Simulation summary

Q: What does r2SCAN+rVV10 give for a gain peak (mostly the O-H stretch of weakly hydrogen-bonded OH bonded to Si) in the infrared difference spectrum (after less before, reacting groups only, field normal to the surface, 20 cm-1 line width) of the step O-H* + HfCl4 → O-HfCl3* + HCl on α-cristobalite SiO₂(101) with a trimethylsiloxy grafting density of 2.4 nm⁻² and 2.4 OH groups per nm² (cell area 1.6 nm²) (remark: not checked against measurements; one of several forms of this termination; the product may have lower forms)?
A: The per-cell gain in infrared absorption intensity, given as that of one equally tall line is 12 km/mol.

Task: estimate the r2SCAN+rVV10 result for a gain peak (mostly the rock of CH3 bonded to N; the lower in wavenumber of 2 such) in the infrared difference spectrum (after less before, reacting groups only, field normal to the surface, 20 cm-1 line width) of the step SiMe3(NMe2) → SiMe3* + NMe2* on clean p(2×2)-reconstructed Si(100) surface with asymmetric dimers (cell area 1.2 nm²) (remark: not checked against measurements; the product may have lower forms).
Answer: per-cell gain in infrared absorption intensity, given as that of one equally tall line 2.2 km/mol